Simulation summary

PbSn2Si5 (No. 35), (001) plane strained biaxially by +2%; DFT (r2SCAN); largest Pb–ligand distance in the first coordination shell 2.785 Å; strain along the (001) plane normal -1.670 %
lanarkite (Pb2SO5), -3% uniaxial deformation along [010]; DFT (PBE); largest Pb–ligand distance in the first coordination shell 2.800 Å; average strain perpendicular to the loading direction 0.687 %
RuTiPb2O6 (No. 25), (001) plane strained biaxially by -1.6%; DFT (PBE); largest Pb–ligand distance in the first coordination shell 3.065 Å; strain along the (001) plane normal 1.916 %
Pb2BaAs2O8 (No. 1); DFT (PBEsol); largest Pb–ligand distance in the first coordination shell 2.972 Å
cotunnite (lead chloride) (No. 62); DFT (r2SCAN); largest Pb–ligand distance in the first coordination shell 3.124 Å
Ti2PbBaO6 (No. 25), (010) plane strained biaxially by +0.8%; DFT (PBEsol); largest Pb–ligand distance in the first coordination shell 2.819 Å; strain along the (010) plane normal -0.520 %
Pb2O3 (Cmcm), -1% uniaxial strain along [100]; DFT (PBEsol); largest Pb–ligand distance in the first coordination shell 2.877 Å; average strain perpendicular to the loading direction 0.233 %
PbSnGe2 (No. 25); DFT (PBEsol); largest Pb–ligand distance in the first coordination shell 2.867 Å